Computed values

crystal	space group	theory	bandgap difference (lowest direct − fundamental, DD-r2SCANH) [eV]
wolframite indium tantalate	#13	DD-r2SCANH with spin-orbit coupling	0.18